[r2SCAN with semicore states] amorphous In-Ga-Zn oxide (In:Ga:Zn = 2:3:1), O atom (bonded to 3 Ga at 1.83 to 1.92 Å), defect-free, quenched sample 8 (remark: such values missed their lab check; a learned potential made the glass): quadrupole coupling C_Q of ¹⁷O = 5.42 MHz